Computed values

According to r2SCAN+rVV10 on rescaled r2SCAN geometries, interstitial phosphorus diffusion in ZrSi$_2$ (zirconium silicide) (Cmcm) (stable configuration: substitutional P on the Si sublattice plus the ejected Si atom) (remark: not checked against measurements; a lower path may have been missed) has a classical (010) in-plane migration barrier (no ZPE) of 1.16 eV and a migration energy E$_m$ within the (010) plane including r2SCAN ZPE of 1.14 eV.